{"compound": "gas-phase dissociative ionization e⁻ + GeMe3(CH2tBu) → GeMe2(CH2tBu) + CH3⁺ + 2 e⁻", "method": "ωB97M-V//ωB97X-D3(BJ)", "remark": "not checked against measurements", "minimum energy thermochemically required for the reaction at 0 K [eV]": 13.13}
{"compound": "layer of atomic H on the Ir(111) surface", "system": "15.5 hydrogen atoms per square nanometer", "method": "rev-vdW-DF2", "remark": "this method missed its lab check on pure metals", "mean adsorption energy per H atom (H taken from gaseous ½ H2, negative if exothermic) [eV]": -0.38}
{"compound": "α-cristobalite SiO2(101) with 4.9 single silanols per nm²", "system": "etch step (*O)3Sn(OH) + HF(g) → (*O)3SnF + H2O(g) (HF replacing OH; Sn in place of the reacting Si atom), 1.63 nm² cell", "method": "r2SCAN+rVV10", "remark": "the saddle covers only a later part of the step", "Sn-F distance at the transition state (a bond that the reaction forms) [Å]": 1.92, "O-H distance at the transition state (a bond that the reaction forms) [Å]": 0.97, "fluorine–hydrogen separation in the transition state for the bond that breaks [Å]": 1.87, "tin–oxygen separation in the transition state for the bond that breaks [Å]": 3.26}
{"compound": "gas-phase reaction TiCl3(OPh) → TiCl3 + OPh", "method": "ωB97M(2)//PBE0-D3(BJ)", "remark": "not checked against measurements", "bond dissociation energy at 298 K (as an enthalpy) [kJ mol⁻¹]": 328.9}
{"compound": "the reaction Al(N(CH3)2)3F* → Al(N(CH3)2)3* + F* on Al-terminated Al3Ti(110)", "method": "RPBE//rev-vdW-DF2", "remark": "this method puts whole depositions too far uphill", "reaction energy at infinite separation of the adsorbed species [eV]": -0.14}
{"compound": "HF-adsorbed rutile TiO2(110) (surface density 2.6 HF nm⁻², no preadsorbed species)", "system": "in-plane supercell area: 1.15 nm2", "method": "r2SCAN+rVV10", "remark": "a rebuilt layer, which a real surface needn't reach; sensitive to the slab's thickness", "change in vacuum level on surface modification, aligned to the potential in the slab interior [eV]": 0.08}
{"compound": "clean InP(110) surface", "system": "neutral Zn atom on In's site, 1.47 nm² simulation cell", "method": "r2SCAN+rVV10", "average Zn–host bond length in the topmost atomic layer [Å]": 2.33, "average zinc–host bond length (zinc in the second atomic layer) [Å]": 2.38, "average Zn–host bond length for Zn in the third atomic layer [Å]": 2.40, "mean length of the Zn atom's bonds to the host (in the fourth atomic layer) [Å]": 2.40, "mean bond length ⟨d(Zn–host)⟩ for Zn at a site in the 6th atomic layer [Å]": 2.40}
{"compound": "dissociation of adsorbed Hacac into adsorbed acac and H on Ru(0001)", "system": "Hacac: acetylacetone (enol), acac: acetylacetonate", "method": "rev-vdW-DF2", "remark": "this method missed its lab check", "energy barrier for the surface reaction from the adsorbed initial state [eV]": 0.61, "energy of the activated complex relative to the reactant in the gas phase [eV]": -1.17}
{"compound": "InGaZnO4 (amorphous, quench rate = 270 K/ps)", "system": "O atom (neighbours Ga at 1.85 Å (which has 5 O), Zn at 1.99 Å (3 O), In at 2.10 Å (6 O); 2.76 Å from the defect) at an O vacancy holding one H (charge +1; as H on metal; the missing O was bonded to 2 In and 2 Zn; nearest metals Zn at 1.8 Å, Zn at 1.8 Å, In at 2.6 Å, In at 2.7 Å and Ga at 2.8 Å)", "method": "HSE06 ΔSCF on r2SCAN geometries", "remark": "not checked against measurements; a learned potential made the glass; without the cell's charged background, about 0.2 eV higher per unit of positive charge", "oxygen 1s core-level binding energy minus its mean value in the film without defects [eV]": -0.08}
{"compound": "reaction ring-C6* → chain-C6* on Al/Rh-terminated RhAl(110)", "system": "chain-C6: a chain of bare carbon atoms, ring-C6: a ring of bare carbon atoms", "method": "harmonic transition-state theory on rev-vdW-DF2", "remark": "this method missed its lab check on barriers", "base-10 logarithm of the forward reaction rate constant in s⁻¹ at 200 °C": 8.5, "base-10 logarithm of the forward reaction rate constant in s⁻¹ at 300 °C": 9.4, "base-10 logarithm of the forward reaction rate constant in s⁻¹ at 400 °C": 10.0, "log10 k_r (s⁻¹) for the reverse reaction at 300 °C": -5.1}
{"compound": "single O2 molecule on freestanding graphene with a pore formed by removing one six-carbon ring and substituting N for the 6 edge atoms", "method": "rev-vdW-DF2 on r2SCAN+rVV10 geometries", "remark": "r2SCAN+rVV10 missed its lab check on the few such cases measured", "adsorption energy at the physisorption minimum (negative for binding) [eV]": -0.139}
{"compound": "GaMe3 adsorbed on bare Si(100), with buckled dimers (p(2×2))", "system": "non-dissociative adsorption, θ = 0.85 nm⁻²", "method": "r2SCAN+rVV10", "remark": "at best metastable, as a reacted form is lower in r2SCAN+rVV10", "surface deformation energy [eV]": 0.17, "adsorbate strain energy (distortion/interaction analysis) [eV]": 0.21, "interaction energy of the deformed adsorbate and surface [eV]": -0.97, "adsorption energy contribution from nonlocal vdW correlation [eV]": -0.32}